Computed values

* ZnF2(110) with one added ZnF2 unit, reaction Zn(TMEDA)* + 2 F* → ZnF2(TMEDA)(g) (TMEDA = tetramethylethylenediamine) at the added Zn atom (originally bonded to 5 F), periodic surface cell, 1.65 nm² in area: ωB97M-V//r2SCAN+rVV10 (remark: not checked against measurements) E_des of the etch product 3.07 eV
* 3C-SiC (space group F-43m), Al on Si's site next to interstitial H, 3C polytype, charge 0, Cs symmetry, local vibrational mode: the 2nd highest of 3, a bend or wag of H across its bond to C: r2SCAN meta-GGA harmonic wavenumber ν̃ 1477 1/cm, wavenumber ν̃ in the harmonic approximation for ²H on the defect's H site 1085 1/cm, ω_harm (one ¹²C → ¹³C, 1.10 Å from defect H) 1475 1/cm
* wurtzite aluminium nitride (space group P63mc, no. 186), Y atom occupying an Al lattice site next to a missing N atom, charge -2, spin 1/2, about Cs symmetry, nucleus: N with 4 Al at 1.86 to 1.94 Å, 4.19 Å from the atom with the most spin, mean of 2 alike: r2SCAN on HSE06 geometries (remark: in a test radical the isotropic part was over 25% off the all-electron value) isotropic ¹⁴N hfcc 5.56 MHz, ¹⁴N anisotropic hyperfine constant b (A∥ = a + 2b) 0.76 MHz
* Ho:ZrO2 in the antipolar Pbca phase, 18.8 cation% Ho, with compensating V_O on 4.69% of O sites, stress-free, Zr26Ho6O61 SQS supercell, one configuration: r2SCAN+rVV10 (remark: the antipolar phase is strongly distorted; a more distorted form of the stress-free antipolar phase is lower) mean atomic charge of Ho from Bader analysis 2.21 e, mean atomic charge of Zr from Bader analysis 2.68 e, mean atomic charge of O from Bader analysis -1.36 e
* gallium(III) nitride (space group P63mc, no. 186), Ca substituting for Ga at an undissociated basal screw dislocation, Burgers vector 1/3⟨11-20⟩, line along ⟨11-20⟩, core structure: shuffle set, in the middle of a six-membered ring, one defect per 12.7 Å of line: HSE06 on r2SCAN geometries (remark: not checked against measurements) most stable charge state at the dislocation core with the Fermi level at mid-gap -1 e, most stable charge state in the bulk with the Fermi level at mid-gap -1 e, ε(0/-1) − E_VBM,bulk at the core 0.54 eV, ε(0/-1) − E_VBM in the bulk 0.31 eV
* amorphous AlOF, ligand transfer F* + Ga(CH3)3 → CH3* + GaF(CH3)2, which hands CH3 to a top Al atom (originally bonded to 4 F and 2 O), 1.39 nm² cell: r2SCAN+rVV10 (remark: one site of one small amorphous model; the starting site has a lower form) transition-state Bader charge of the reacting Al atom 2.59 e, transition-state Bader charge of the reacting F atom -0.88 e, transition-state Bader charge of the reacting Ga atom 1.40 e, transition-state Bader charge of the reacting C atom -0.73 e
* β-gallia (space group C2/m, no. 12), Ge atom occupying a Ga lattice site next to a Mg atom occupying a Ga lattice site, most stable geometry for each charge state: DD-r2SCAN (remark: the supercell may bias an open shell's anisotropy; not checked against measurements) slope of defect formation energy vs. (001) biaxial tensile strain, charge state +1, Fermi level at VBM -100 meV/%, formation energy change per unit tensile strain under [100] uniaxial stress, q = +1, E_F at the valence band maximum -47 meV/%
* Ga substituting for Hf near the a-HfO2/a-In3GaZn2O8 interface, distance to interface 2 = 1.2 Å, in a-HfO2, O coordination number 6: HISS (remark: one site in one model; a metastable level in HSE06; involves a charge at which the stack's own anions bond to each other; the same calculation in HSE06 missed its lab check) Fermi level above the amorphous In3GaZn2O8 VBM at which charge states +1 and 0 have equal formation energy 2.75 eV